Simulation summary

ordered InSeTe0.5S0.5 in C2/m, monoclinic, 2/2 SL by r2SCAN meta-GGA → average volume per atom 27.1 Å3/atom
Ba2OTe in P4/nmm, tetragonal by DFT (PBEsol) → conduction-band effective mass 0.36 m₀
VSiO2 in R-3m, rhombohedral by r2SCAN meta-GGA → average volume per atom 9.6 Å3/atom
MoAsP in Pca21, 2 + 2 superlattice by HSE06 hybrid DFT → calculated band-gap energy 0.00 eV
RbCN in R3m, rhombohedral by RPA@r2SCAN → E_f -0.41 eV per atom [observed: RbCN (Fm-3m): formation enthalpy = -117 kJ/mol (298.15 K)]
Nb3TaTiMo2 in R-3m, 2 + 2 superlattice by r2SCAN+D3(BJ) → average volume per atom 16.8 Å3/atom
ScYN2 in P4/nmm, tetragonal, 2/2 SL by HSE06 hybrid DFT → average volume per atom 13.0 Å3/atom
AuPd3Fe2 in Cmmm, orthorhombic by GAM → density of states within about 0.4 eV of the Fermi energy 0.826 states/eV per atom, near-EF spin polarization -67.89 %, highest spin moment of any atom 3.223 μ_B
GaAlSe3 in Pmm2, orthorhombic, 1/1 SL by r2SCAN meta-GGA → harmonic mean of the directional hole effective masses 0.832 m₀
Pt2Ge2TeSe in P21, 4 + 4 superlattice by DFT (PBEsol) → average volume per atom 19.3 Å3/atom
TaNbWAl in P4mm, 1 + 1 superlattice by HSE06 hybrid DFT (remark: doubtful: it includes the strain energy of another functional's geometry) → E_f -0.18 eV per atom
Zr2PdAuGa2 in P-6m2, 1 + 1 superlattice by DFT (PBEsol) → E_f -0.71 eV per atom